At the DFT-r2SCAN level, BaSrMg2Si2 [P4mm] (-2.4% uniaxial strain along [100]) shows a lattice constant c of 7.806 Å, a density of 3.407 g/cm³, a mean distance to the nearest neighbour of 2.966 Å, a shortest distance from Si to its first shell of neighbours of 2.756 Å, a longest distance from Si to its first shell of neighbours of 2.830 Å and a mean transverse strain of 0.556 %.